r2SCAN+rVV10 predicts that tetragonal (P42/nmc) HfO2 with Na on 6.25% of the cation sites and compensating vacancies on 4.69% of the O sites (stress-free, one quasi-random Hf30Na2O61 cell) (remark: the tetragonal cell is distorted, and is tetragonal only on average) has an average Born effective charge of Na of 1.14 e, an average Born effective charge of Hf of 5.15 e and an average Born effective charge of O of -2.57 e.